Calculated properties

Compound  Symmetry  Case  Theory  Remark  Result
La₆WO₁₂  R3̄, no. 148  Cl_O, Wyckoff position 18f (0.04, 0.86, 0.89)  r²SCAN with HSE06 band edges  -  emission linewidth at 300 K for hole capture by the 0 charge state 0.66 eV
lanthanum pentaphosphide (LaP₅)  P2₁/m, no. 11  (001)-oriented surface, outermost layer La, subsurface P  DFT-r2SCAN  -  surface formation energy 0.58 J/m2
huntite CaMg₃(CO₃)₄  -  Al_Mg  r²SCAN with HSE06 band edges  -  triple acceptor level (3−/2−) above Ev 6.28 eV; triple acceptor level (3−/2−) below Ec 0.76 eV
InGa3N4  P-43m  (110) surface, ending in N over 2 Ga and, on the other side, ending in InGaN2 over N  DFT-r2SCAN  -  mean E_surf 1.78 J/m2; energy of occupied surface states above the valence band maximum 0.12 eV; mean tensile surface stress τ (in-plane average) -0.3 N/m
InAlP₂  I4̄2d, no. 122  Pᵢ  r²SCAN with HSE06 band edges  further charges may be stable  unpaired-spin count for q = +3 0.00; unpaired-spin count for q = +1 0.00; unpaired-spin count for q = 0 1; unpaired-spin count for q = -1 0.00
Er₂HfS₅  Pnma, no. 62  Hfᵢ  r²SCAN with HSE06 band edges  further charges may be stable  zero-phonon line for electron capture in charge state +4 1.13 eV; relaxation energy E_rel (electron capture, initial charge +4) 0.55 eV; vertical emission energy for radiative electron capture by the +4 state 0.58 eV; full width at half maximum of the emission band at 300 K for electron capture at charge +4 0.40 eV
Ba₂Sc₂(B₂O₅)(BO₃)₂  C2/c, no. 15  (101)-oriented surface, outermost layer half a layer of ScO₂, subsurface BO  DFT-r2SCAN  -  surface relaxation Δz of the outer Sc atoms (relative to the slab center, outward positive) -0.32 Å
LuCuAs₂  P4/nmm, no. 129  (102)-oriented surface, outermost layer CuAs, subsurface Lu  DFT-r2SCAN  -  surface relaxation Δz of the outer Cu atoms (relative to the slab center, outward positive) -0.35 Å; surface relaxation Δz of the outer As atoms (relative to the slab center, outward positive) 0.07 Å